{"formula": "B1 Ba2 Ir2 Sn2", "sg": "C2/m", "xc": "vdW-DF-C09", "density of electronic states g(E) within roughly 0.4 eV on either side of the Fermi level [states/eV per atom]": 0.418}
{"formula": "Ca6 Sr1", "sg": "R-3", "xc": "DFT-PBEsol", "remark": "doubtful", "density of electronic states g(E) within roughly 0.4 eV on either side of the Fermi level [states/eV per atom]": 1.459}